At the HSE06 hybrid DFT level, the (100) surface of Sr3Cr2O8 (C2) (4.3 Å film) shows a largest atomic spin magnetic moment of 0.824 Bohr magnetons.
According to EAM (force field), Zr4PtAg (P4/mmm) has a shear modulus (VRH average) of 25.02 GPa, a Young's modulus (Voigt–Reuss–Hill average) of 70.13 GPa, an elastic tensor component C11 of 128.5 GPa, an elastic tensor component C12 of 109.3 GPa, an elastic tensor component C13 of 117.0 GPa and an elastic tensor component C33 of 126.8 GPa.
According to DFT (PBEsol), the (10-10) facet of PtPd3Te8 (P-3m1) (3.5 Å film) has a VBM depth below vacuum of 4.6 eV.
According to WC, the (11-20) facet of wurtzite InBi (9.5 Å film) has an EA of 3.7 eV.
At the optB88-vdW level, the (10-10) facet of Ba2IrNiZn6 (R-3m) (7.6 Å film) shows a workfunction of 2.2 eV.
According to r2SCAN+SOC, a neutral Pd antisite on the Nb site in Nb2Pd9Bi (P4/mmm) (24-atom cell) has an average DOS within approximately ±0.4 eV of the Fermi level of 0.488 states/eV per atom.
At the HSE03 level, a Hf-on-Ti substitution in full-Heusler TiNi2Sn (1 in 8) shows an average DOS within approximately ±0.4 eV of the Fermi level of 0.424 states/eV per atom.
At the PBEsol+U level, the (100) facet of VAlO3 (P2_1/m) (9.8 Å film) (remark: not the ground state) shows a VBM depth below vacuum of 5.5 eV.